According to HSE06 on r2SCAN geometries, a Zn atom (bonded to 4 O; 3.77 Å from the defect) at interstitial H (charge +1; as a hydroxyl; nearest metals Zn at 2.4 Å, Zn at 2.6 Å, Zn at 2.9 Å, In at 2.9 Å and In at 3.4 Å) in amorphous InGaZnO_x (In/Ga/Zn molar ratio 1/1/2) (remark: such values missed their lab check; a learned potential made the glass) has a ⁶⁷Zn NMR quadrupolar coupling parameter C_Q of 21.4 MHz.

At the ωB97M-V/SMD//B3LYP-D4 level, the aqueous cleavage of the Si-O bond of SiF3-OSiH3 (a cluster model of SiO2) by water (helped by HF) (3 further explicit waters, etchant at 1 mol/L, associative path) (remark: this method missed its lab check) shows an effective activation Gibbs energy at 25 °C (maximum rise above the lowest preceding minimum, reactants and off-path minima included) of 51.2 kJ/mol, a log10 of the Eyring rate constant per bond (s⁻¹) at 25 °C and 1 M etchant of 3.8 and an Eyring log(k_2/M⁻¹ s⁻¹) per bond at 25 °C and infinite dilution of 5.2.

According to r2SCAN+rVV10, the band of the antisymmetric N-H stretch of NH2 bonded to Si (4 modes per cell) at the reacting site before the step N-H* + MoO2Cl2 → N-MoO2Cl* + HCl on Si(100)-(2×1), with one NH2 and one H on each dimer, and every NH2 on the same side of the row (1.2 nm² cell) has an intensity-weighted band centre (harmonic) of 3566 cm-1, a fundamental frequency in the Morse oscillator model of 3407 cm-1 and a harmonic frequency of the deuterated isotopologue (D replacing H) of 2628 cm-1.

At the ωB97X-D3(BJ) level, gaseous TeOBr (name: bromooxotellurium) shows a Hirshfeld charge on Te of 0.47 e, a Hirshfeld charge on O of -0.35 e, a Hirshfeld charge on Br of -0.12 e, a Hirshfeld ρ_s(Te) of 0.56, a Hirshfeld ρ_s(O) of 0.39 and a Hirshfeld ρ_s(Br) of 0.05.

At the HSE06 on r2SCAN geometries level, an O atom (bonded to 1 In and 3 Zn; 3.22 Å from the defect) at an O vacancy (charge 0; the missing O was bonded to 1 In and 3 Zn; nearest metals Zn at 1.5 Å, Zn at 1.7 Å, Zn at 1.7 Å, Zn at 2.7 Å and In at 3.0 Å) in amorphous In-Zn oxide (In:Zn = 1:1) (remark: such values missed their lab check; a learned potential made the glass; it may ionize in a larger cell; includes a lasting rearrangement of the glass) shows a C_Q (e²qQ/h) of ¹⁷O of -1.74 MHz.

According to transition-state theory with Eckart tunneling on ωB97M-V//ωB97X-D3(BJ), the gas-phase protolysis Cu(iPr-amd) + CH3OH → Cu(CH3O) + HiPr-amd (HiPr-amd: N,N'-diisopropylacetamidine, iPr-amd: N,N'-diisopropylacetamidinate) (remark: this method missed its lab check on rates; in ωB97M-V at 300 °C it's limited by the products' separation, so only an upper bound; overstated, as the saddle lies below the reactants; the pair may be trapped as a complex) has a decadic logarithm of the reaction rate constant in cm³ per molecule per second at 100 °C in the high-pressure limit of -17.1, a decadic logarithm of the reaction rate constant in cm³ per molecule per second at 200 °C in the high-pressure limit of -15.3, a decadic logarithm of the reaction rate constant in cm³ per molecule per second at 300 °C in the high-pressure limit of -14.0 and a decadic logarithm of the reaction rate constant in cm³ per molecule per second at 400 °C in the high-pressure limit of -13.2.

At the r2SCAN+rVV10//rev-vdW-DF2 level, surface decomposition of CH3N(CH3)CHCH(CH3)O* to CH3N(CH2)CHCH(CH3)O* + H* on the Si termination of NiSi2(111) (remark: not checked against measurements) shows a reaction energy at infinite separation of the adsorbed species of -0.42 eV.

According to r2SCAN on HSE06 geometries, a Sn atom occupying an In lattice site adjacent to a Zn-site vacancy (SnIn–VZn) in monoclinic IGZO (InGaZnO4) [P2/m] (Ga and Zn ordered in rows, charge 0, spin 1/2, on the In site with 6 O at a mean 2.19 Å, about C1 symmetry, nucleus: O with 1 Ga at 1.89 Å and 1 Zn at 1.99 Å, with the most spin) (remark: this charge is never the stable one) has a ¹⁷O quadrupole coupling constant of -12.2 MHz and an atomic spin population (Voronoi partitioning) of 0.778 electrons.

According to r2SCAN+rVV10, Mo substituting for Si at the coincidence interface of tetragonal MoSi2(110) with two sheets of graphene (one antisite atom per 0.71 nm², matched at 4:13 surface cells, rotated by 13.9°, graphene strained by 2.1% and 1.8%) (remark: the same calculation in r2SCAN missed its lab check; an idealized interface, with no sites tried inside the graphene; may not be fully relaxed) has a Rice–Wang change in the work of separation per antisite atom on the MoSi2 fracture surface (negative if embrittling) of 0.12 eV and a change in the work of separation per unit area for an antisite atom on the MoSi2 fracture surface of 0.03 J m-2.

At the transition-state theory on rev-vdW-DF2//r2SCAN+rVV10 level, the reaction Ru(tmm)(CO)3 → Ru(tmm)(CO)2* + CO* (Ru(tmm)(CO)3 = tricarbonyl(trimethylenemethane)ruthenium) at a full inhibitor layer of ethanethiol (bound by EtSH → C2H5S* + ½ H2; 5.0 per nm²), less one molecule per cell, on clean TiN(100) (10 Pa gas pressure, 1.78 nm² cell) (remark: not checked against measurements; a higher saddle may lie on the way; from a constrained structure, not a true saddle; with estimated vibrations) shows a log10 of the rate constant from the adsorbed state in s⁻¹ at 250 °C of -9.3.

According to r2SCAN-D4//ωB97X-D3(BJ), the gas-phase ion-pair formation e⁻ + P(NCO)3 → P(NCO)2⁺ + NCO⁻ + e⁻ (remark: not checked against measurements) has a 0 K thermochemical threshold energy of 8.00 eV.

At the optB88-vdW//rev-vdW-DF2 level, the reaction cyclo[CH(SiI)CHCHCHCH]* → cyclo[CH(Si)CHCHCHCH]* + I* on Si-terminated hexagonal MoSi2(10-11) (remark: not checked against measurements; the surface itself rearranges) shows a reaction energy at infinite separation of the adsorbed species of -0.48 eV.

At the HSE06 on r2SCAN geometries level, an O atom (bonded to 1 In and 3 Zn; 3.35 Å from the defect) at an O vacancy holding two H (charge +2; as one H on metal and a hydroxyl; the missing O was bonded to 3 In and 1 Ga; nearest metals Ga at 1.8 Å, In at 2.3 Å, In at 2.5 Å, In at 2.5 Å and Ga at 3.6 Å) in amorphous InGaZnO_x (In/Ga/Zn molar ratio 2/1/2) (remark: such values missed their lab check; a learned potential made the glass) shows a C_Q (e²qQ/h) of ¹⁷O of -4.38 MHz.

At the r2SCAN ΔSCF on r2SCAN+rVV10 geometries level, an O atom (bonded to S) of intact adsorbed SO2 on clean RuAl(110) (surface coverage 1.00 nm⁻²) (remark: not checked against measurements) shows a chemical shift of the oxygen 1s binding energy relative to oxygen bonded to sulfur in SO2 vapour, corrected by adding the work function of the adsorbate-free surface of -5.24 eV, an O 1s BE shift, initial-state part (adsorbate-free surface WF added, reference: O bonded to S in gas-phase SO2) of -1.53 eV and a core-hole screening part of the O 1s CLS relative to O bonded to S in an isolated SO2 molecule, with the pre-adsorption surface work function added to the binding energy of -3.71 eV.

At the r2SCAN+rVV10//rev-vdW-DF2 level, CH3NC(CH3)NCH2 adsorbed on the Al/Sc termination of Al3Sc(111) (remark: the same calculation in rev-vdW-DF2 missed its lab check) shows a binding energy to the surface (negative if bound) of -3.33 eV and a formation energy (gas-phase references: CH4, NH3, H2) of 3.59 eV.

According to r2SCAN+rVV10, ZrCl4/H:4H-SiC(0001), with each top-layer Si bonded to a single H (molecularly adsorbed at 1.02 per nm²) (remark: not checked against measurements) has a ΔE_ads (negative means binding) of -0.32 eV.

At the r2SCAN+rVV10 level, a surface Co atom (bonded to 7 Si, and to Hf of the adsorbate; 0.5 Å below the adsorbate-free surface's top heavy atom) beside intact adsorbed HfCl4 on pristine CoSi2(111) terminated by a complete Si–Co–Si triple layer (surface coverage 0.91 nm⁻²) (remark: at best metastable, as a reacted form is lower) shows a smallest bonded Co–Si distance of 2.24 angstrom, a Co-Si bond length (max) of 2.44 angstrom and a bond length between surface Co and adsorbate Hf of 2.63 angstrom.

At the ωB97M-V/SMD//B3LYP-D4 level, hydrolytic Si-O cleavage of Si(OH)3-OB(OH)2 (a cluster representing borosilicate glass) by liquid water (associative pathway in pure water, 3 extra explicit H2O) (remark: this method missed its lab check) shows an effective activation Gibbs energy at 25 °C (maximum rise above the lowest preceding minimum, reactants included) of 77.9 kJ/mol and a log10 of the Eyring rate constant per bond (s⁻¹) in pure water at 25 °C of -0.8.

At the transition-state theory on rev-vdW-DF2//r2SCAN+rVV10 level, the reaction O-H* + Hf(NMe2)4 → O-Hf(NMe2)3* + HNMe2 (Hf(NMe2)4 = tetrakis(dimethylamido)hafnium) at a full inhibitor layer of aniline (bound by aniline + OH* → C6H6N* + H2O; 2.7 per nm²), less one molecule per cell, on a-TiO2 with an OH site density of 4.1 sites/nm² (10 Pa gas pressure, 1.46 nm² cell) (remark: not checked against measurements; one patch of a glass that a learned potential made; the separated products may be too high; with estimated vibrations) shows an Arrhenius activation energy for product desorption into the gas phase at 250 °C of 0.96 eV and a log10 of the rate coefficient for desorption of the gaseous product in s⁻¹ at 250 °C of 8.8.

According to HSE06, monoclinic (P21/c) ZrO2 with Ce on 12.5% of the cation sites, with the dopants filling adjacent cation planes in turn, normal to the polar phase's c axis (stress-free, Zr28Ce4O64 cell) (remark: not checked against measurements) has a computed VBM–CBM gap (counting any defect levels) of 4.08 eV.

According to r2SCAN-D4//ωB97X-D3(BJ), the dissociation of SbH2(SiH3) into SbH(SiH3) and H in the gas phase (remark: not checked against measurements) has a dissociation energy at 0 K of 2.70 eV.

At the rev-vdW-DF2 level, decomposition of adsorbed CHCCCHCC to adsorbed CCCHCC and adsorbed CH on the Ru(10-11) surface (remark: this method missed its lab check; no saddle, as the path falls straight to the products) shows a proposed-path barrier height above the adsorbed initial state of 1.01 eV.

At the LDA level, t-Hf0.5Zr0.5O2:Lu (P42/nmc) with 6.25% Lu on the cation sublattice and 1.56% charge-compensating V_O on the O sublattice (epitaxial constraint: polar phase (111), biaxial strain -2%, orientation of lowest energy for this phase, 1 SQS, Hf15Zr15Lu2O63) (remark: the same calculation in r2SCAN+rVV10 missed its lab check) shows an average low-frequency dielectric constant at constant strain of 34.5, an out-of-plane static dielectric constant (constant strain, fourfold axis ~55° from the surface normal) of 41.3, a smallest eigenvalue of the static ε_r tensor at zero strain change of 21.4, an intermediate principal low-frequency dielectric constant at constant strain, ionic plus electronic of 32.9 and a largest principal low-frequency dielectric constant, clamped (fixed strain) of 49.2.

At the r2SCAN ΔSCF level, an O atom (neighbours Ga at 1.85 Å (which has 4 O), Zn at 1.91 Å (4 O), In at 2.14 Å (5 O)) in amorphous InGaZnO_x (In/Ga/Zn molar ratio 4/2/3) (defect-free, melt-quenched sample 3) (remark: not checked against measurements; a learned potential made the glass) shows an O 1s core-level binding energy shift relative to the O average in the defect-free film of -0.27 eV.

At the PBEsol level, an ordered alloy formed by replacing 1 out of every 8 N atoms with Si in gallium nitride (GaN) [P63mc] (WZ structure, P3m1 Ga8N7Si cell, charge state q = 0) shows an average lattice parameter a referred to the host unit cell of 3.266 angstrom and an average lattice parameter c referred to the host unit cell of 5.412 angstrom.

At the harmonic transition-state theory on RPBE//rev-vdW-DF2 level, the surface reaction CH3C(CH2)CH3_ads → CH3C(CH2)CH2_ads + H_ads on RhAl(110), Al/Rh termination shows a log10 of the reverse rate coefficient in s⁻¹ per surface site at 300 °C, for unit coverages of the reacting species of 6.2 and a log₁₀ of the surface reaction probability per collision from the gas phase at 300 °C of -11.9.

According to ωB97M-V//ωB97X-D3(BJ), gaseous TaCl4(dmae) (name: tetrachloro(2-dimethylaminoethoxo)tantalum) (remark: not checked against measurements) has an IE_v of 10.32 eV, an adiabatic ionization potential of 9.36 eV, an EA (vertical) of 1.71 eV, an adiabatic EA of 2.06 eV and a vertical photodetachment energy of the anion of 2.34 eV.

At the ωB97M-V/SMD//B3LYP-D4 with no outer waters level, the [Hg(NH3)4]²⁺ complex in water (singlet, tetrahedral structure) shows an IAO net charge q(Hg) of 1.42 e, a mean charge on an ammine (NH3) ligand from intrinsic atomic orbital analysis of 0.15 e and a charge of the most positive hydrogen atom in the intrinsic atomic orbital basis of 0.345 e.

According to CCSD(T)//PBE0-D3(BJ), the gas-phase reaction Rh(allyl)(CO)2 → Rh(CO)2 + allyl (remark: not checked against measurements; the program warned about an electronic state) has a bond dissociation energy at 298 K (as an enthalpy) of 340.2 kJ/mol.

At the B2GP-PLYP-D3(BJ)//ωB97X-D3(BJ) level, the dissociative (e,2e) reaction of gas-phase IrFCl3 leading to neutral IrCl3 and the F⁺ ion (remark: not checked against measurements) shows a 0 K thermochemical threshold energy of 20.49 eV.

At the TASK on r2SCAN geometries level, ZnO (P63mc) with Y on 2.78% of the Zn sites (1.2×10²¹ cm⁻³) (periodic array of neutral dopants, at the undoped r2SCAN lattice, no spin-orbit coupling) (remark: the same calculation in HSE06 missed its lab check) shows a computed ΔE_g (undoped host, same electron density, jellium background) of -0.068 eV, an absorption-edge blueshift for the pristine host with as many added electrons and a uniform compensating background of 1.225 eV, an optical mass m_opt with the donors replaced by host atoms and jellium at the same free-electron count of 0.458 m_0 and a bare free-carrier plasmon energy of the impurity-free host with the same number of added electrons in jellium of 1.88 eV.

At the B2GP-PLYP-D3(BJ)//ωB97X-D3(BJ) level, gaseous Ru(CO)2(PH3) (name: dicarbonyl(phosphine)ruthenium) shows a singlet–triplet electronic energy gap (E_T − E_S) of 0.65 eV.